DFT results

individual Cd atom on free-standing graphene with a pore-6 defect (six atoms of one ring removed) and 6 N substitutionals on the rim sites, at its adsorption site / r2SCAN+rVV10 (remark: this method missed its lab check) / distance of the atom from the monolayer mid-plane: 0.00 Å
one Fe atom on free-standing monolayer h-BN with a divacancy, where it lands / r2SCAN+rVV10 (remark: this method missed its lab check) / distance of the atom from the monolayer mid-plane: 0.61 Å
isolated Ru atom on suspended defect-free single-layer 2H-MoS2, strained 6% biaxially in tension, at the highest point of the minimum-energy path through the sheet / r2SCAN+rVV10 / distance of the atom from the monolayer mid-plane: 0.40 Å / Ru Bader charge: 0.34 e / m_Hirshfeld(Ru): 0.17 Bohr magnetons / net spin magnetization: 0 Bohr magnetons / distance of closest approach between Ru and S atoms: 2.30 Å / distance of closest approach between Ru and Mo atoms: 2.33 Å
one He atom on free-standing graphene with a divacancy, at the transition state for passing through / r2SCAN+rVV10 / guest–midplane distance: 0.00 Å / lateral distance from the defect center: 0.00 Å / Bader charge q on the He atom: -0.05 e / nearest-neighbour He(guest)–C(sheet) separation: 1.85 Å / hole enlargement (displacement away from the guest in the sheet plane, averaged over the nearest atoms): 0.03 Å / largest sheet-atom displacement: 0.09 Å
single Au atom on freestanding 1H-MoS2 monolayer with an S divacancy formed by removing the top and bottom S atoms of one column, at its adsorption site / r2SCAN+rVV10 (remark: this method missed its lab check) / distance of the atom from the monolayer mid-plane: 2.12 Å
single Ga atom on freestanding pristine monolayer MoTe2 in the 1H phase, at the highest point of the minimum-energy path through the sheet / r2SCAN+rVV10 / distance of the atom from the monolayer mid-plane: 2.12 Å / Ga Bader charge: 0.35 e / m_Hirshfeld(Ga): 0.21 Bohr magnetons / net spin magnetization: 1 Bohr magnetons / distance of closest approach between Ga and Te atoms: 2.45 Å / distance of closest approach between Ga and Mo atoms: 2.51 Å
one Zr atom on a free-standing pristine PtSe2 monolayer with the octahedral 1T structure, at the global energy minimum / r2SCAN+rVV10 / distance of the atom from the monolayer mid-plane: 0.30 Å / Zr Bader charge: 1.99 e / m_Hirshfeld(Zr): 0.00 Bohr magnetons / net spin magnetization: 0 Bohr magnetons / distance of closest approach between Zr and Pt atoms: 2.51 Å / distance of closest approach between Zr and Se atoms: 2.58 Å
one Cr atom on free-standing graphene with a divacancy rebuilt as three pentagons and three heptagons, at the transition state for passing through / r2SCAN+rVV10 / distance of the atom from the monolayer mid-plane: 0.16 Å / Cr Bader charge: 1.28 e / m_Hirshfeld(Cr): 2.03 Bohr magnetons / net spin magnetization: 2 Bohr magnetons / distance of closest approach between Cr and C atoms: 1.82 Å / E_def(sheet): 6.38 eV
single W adatom on freestanding graphene with one C vacancy, lattice expanded 2% in both in-plane directions, at the highest point of the minimum-energy path through the sheet / r2SCAN+rVV10 / distance of the atom from the monolayer mid-plane: 0.07 Å / W Bader charge: 1.54 e / m_Hirshfeld(W): 1.39 Bohr magnetons / net spin magnetization: 2 Bohr magnetons / distance of closest approach between W and C atoms: 1.84 Å / E_def(sheet): 2.34 eV
one Ag atom on freestanding single-layer h-BN with an isolated B monovacancy, at the highest point of the minimum-energy path through the sheet / r2SCAN+rVV10 / distance of the atom from the monolayer mid-plane: 0.01 Å / Ag Bader charge: 0.92 e / m_Hirshfeld(Ag): 0.00 Bohr magnetons / net spin magnetization: 0 Bohr magnetons / distance of closest approach between Ag and N atoms: 1.93 Å / distance of closest approach between Ag and B atoms: 2.31 Å
single Ir atom on suspended 1H-MoS2 monolayer with three S-column vacancies surrounding a single ring, at the global energy minimum / r2SCAN+rVV10 / distance of the atom from the monolayer mid-plane: 0.68 Å / Ir Bader charge: -0.75 e / m_Hirshfeld(Ir): 0.08 Bohr magnetons / net spin magnetization: 1 Bohr magnetons / distance of closest approach between Ir and Mo atoms: 2.34 Å
single Rh atom on free-standing monolayer 1H-MoSe2 with a single Mo vacancy, at its adsorption site / r2SCAN+rVV10 (remark: this method missed its lab check) / distance of the atom from the monolayer mid-plane: 2.50 Å
Ag single atom on defective free-standing graphene with one C vacancy, at its adsorption site / r2SCAN+rVV10 (remark: this method missed its lab check) / distance of the atom from the monolayer mid-plane: 1.77 Å
one Al atom on free-standing monolayer 1H-MoSe2 with two Se vacancies, one in each face and as close as they can be, where it lands / r2SCAN+rVV10 (remark: this method missed its lab check) / distance of the atom from the monolayer mid-plane: 2.65 Å
single Cr atom on freestanding pristine monolayer NbS2 in the 1H phase, at its adsorption site / rev-vdW-DF2 (remark: the same calculation in r2SCAN+rVV10 missed its lab check) / distance of the atom from the monolayer mid-plane: 2.19 Å
single Sb atom on free-standing graphene with a three-atom vacancy, at the highest point of the minimum-energy path through the sheet / r2SCAN+rVV10 / distance of the atom from the monolayer mid-plane: 0.02 Å / Sb Bader charge: 1.42 e / m_Hirshfeld(Sb): 0.05 Bohr magnetons / net spin magnetization: 1 Bohr magnetons / distance of closest approach between Sb and C atoms: 2.00 Å / E_def(sheet): 2.70 eV
single Li atom on freestanding pristine monolayer MoTe2 in the 1H phase, at its adsorption site / r2SCAN+rVV10 (remark: this method missed its lab check) / distance of the atom from the monolayer mid-plane: 3.43 Å
defect-free freestanding 1H-MoS2 monolayer with one Ar atom on it, at the bottom of the physisorption potential well / r2SCAN+rVV10 / guest–midplane distance: 4.85 Å / Bader charge q on the Ar atom: -0.01 e / nearest-neighbour Ar(guest)–S(sheet) separation: 3.74 Å / largest sheet-atom displacement: 0.00 Å / total magnetic moment μ_tot (spin contribution): 0.00 Bohr magnetons
one Cs atom on free-standing pristine monolayer h-BN, where it lands / r2SCAN+rVV10 (remark: this method missed its lab check) / distance of the atom from the monolayer mid-plane: 3.41 Å
one Pb atom on free-standing pristine monolayer GaSe, at the transition state for passing through / r2SCAN+rVV10 (remark: the top is a crossing of two electronic states) / distance of the atom from the monolayer mid-plane: 2.73 Å / Pb Bader charge: 0.37 e / m_Hirshfeld(Pb): 0.57 Bohr magnetons / net spin magnetization: 0 Bohr magnetons / distance of closest approach between Pb and Se atoms: 2.54 Å / distance of closest approach between Pb and Ga atoms: 2.71 Å
single-atom Ni on a free-standing graphene monolayer with a 4-atom vacancy (central C + 3 first neighbours), at its adsorption site / r2SCAN+rVV10 (remark: this method missed its lab check) / distance of the atom from the monolayer mid-plane: 0.01 Å
isolated Ir atom on suspended single-layer h-BN with a V_B defect whose 3 nearest-neighbour atoms are replaced by O, at its adsorption site / r2SCAN+rVV10 (remark: this method missed its lab check) / distance of the atom from the monolayer mid-plane: 0.74 Å
single Ni atom on free-standing monolayer 1H-TaS2 with a single Ta vacancy, at the highest point of the minimum-energy path through the sheet / rev-vdW-DF2 / distance of the atom from the monolayer mid-plane: 0.00 Å / Ni Bader charge: 0.47 e / m_Hirshfeld(Ni): 0.00 Bohr magnetons / net spin magnetization: 0 Bohr magnetons / distance of closest approach between Ni and S atoms: 2.28 Å / distance of closest approach between Ni and Ta atoms: 3.00 Å
one Pb atom on free-standing pristine monolayer 1H-TaS2, at the transition state for passing through / rev-vdW-DF2 / distance of the atom from the monolayer mid-plane: 0.84 Å / Pb Bader charge: 0.67 e / m_Hirshfeld(Pb): 0.00 Bohr magnetons / net spin magnetization: 0 Bohr magnetons / distance of closest approach between Pb and S atoms: 2.40 Å / distance of closest approach between Pb and Ta atoms: 2.69 Å